{"formula": "LiTlO2", "sg": "#141", "xc": "r2SCAN", "volumetric mass density [g/cm³]": 8.44, "energy relative to the most stable decomposition products [meV per atom]": 31, "cohesive energy (E_coh) [eV atom⁻¹]": 3.56}
{"formula": "SrIrAs", "sg": "#62", "xc": "r²SCAN+rVV10", "volumetric mass density [g/cm³]": 8.29, "cohesive energy (E_coh) [eV atom⁻¹]": 4.95, "N(E_F) [per eV per atom]": 0.076}
{"formula": "K4BeAs2", "sg": "#166", "xc": "r²SCAN+rVV10", "volumetric mass density [g/cm³]": 2.22, "energy relative to the most stable decomposition products [meV per atom]": -54, "cohesive energy (E_coh) [eV atom⁻¹]": 2.51}
{"formula": "L12 LiAu3", "xc": "r2SCAN", "volumetric mass density [g/cm³]": 15.23, "energy relative to the most stable decomposition products [meV per atom]": -25, "cohesive energy (E_coh) [eV atom⁻¹]": 3.33, "N(E_F) [per eV per atom]": 0.29}
{"formula": "BaPbLaF7", "sg": "#44", "xc": "r2SCAN", "volumetric mass density [g/cm³]": 6.41, "energy relative to the most stable decomposition products [meV per atom]": 63, "cohesive energy (E_coh) [eV atom⁻¹]": 5.27}
{"formula": "LiSrN", "sg": "#131", "xc": "rev-vdW-DF2", "volumetric mass density [g/cm³]": 3.35, "energy relative to the most stable decomposition products [meV per atom]": -23}
{"formula": "LaTiNbO6", "sg": "#143", "xc": "r2SCAN", "volumetric mass density [g/cm³]": 5.12, "energy relative to the most stable decomposition products [meV per atom]": 21, "cohesive energy (E_coh) [eV atom⁻¹]": 6.93}
{"formula": "LuTeI", "sg": "Cmcm", "xc": "r²SCAN+rVV10", "volumetric mass density [g/cm³]": 6.16, "energy relative to the most stable decomposition products [meV per atom]": 27, "cohesive energy (E_coh) [eV atom⁻¹]": 4.37}
{"formula": "KNa(N3)2", "sg": "#97", "xc": "r2SCAN", "volumetric mass density [g/cm³]": 2.08, "energy relative to the most stable decomposition products [meV per atom]": 32, "cohesive energy (E_coh) [eV atom⁻¹]": 3.96}
{"formula": "ZrCl4", "sg": "Cmmm", "expt.": "ZrCl4 (monoclinic, P2/c): density = 2.803 g/cm³ (288 K)", "xc": "r²SCAN+D4", "volumetric mass density [g/cm³]": 2.83, "energy relative to the most stable decomposition products [meV per atom]": 78}
{"formula": "Zr3CdC", "sg": "Pm-3m", "xc": "r2SCAN", "volumetric mass density [g/cm³]": 6.95, "energy relative to the most stable decomposition products [meV per atom]": 4, "cohesive energy (E_coh) [eV atom⁻¹]": 5.67, "N(E_F) [per eV per atom]": 0.50}
{"formula": "rhombohedral As2Te3", "expt.": "As2Te3 (C2/m): density = 6 g/cm³ (300 K)", "xc": "r²SCAN+D4", "volumetric mass density [g/cm³]": 6.20}